How well do first-principles methods describe Tl3NbS4 (I-43m)?

Band gap: calculated: WC 2.36 eV; PBEsol+DMFT 2.54 eV; DD-r²SCANH+SOC 3.03 eV; HSE 3.13 eV; HSE06+D3 3.06 eV; MGGAC 2.82 eV; AM05 2.43 eV; DD-RSH-CAM with spin-orbit coupling 3.01 eV; GGA-PBE 2.47 eV; G0W0 with spin-orbit coupling 2.96 eV; GGA-PBEsol 2.26 eV; DD-r²SCANH with spin-orbit coupling 2.95 eV; r²SCANh 3.30 eV; r²SCAN 2.73 eV | expt.: 2.58 eV; 2.5 eV (optical gap, optical transmittance edge)